DFT results

CH3CH2CH2CH adsorbed on the Mo(110) surface | r2SCAN+rVV10//rev-vdW-DF2 (remark: the same calculation in rev-vdW-DF2 missed its lab check) | formation energy relative to CH4(g) and H2(g): 1.90 eV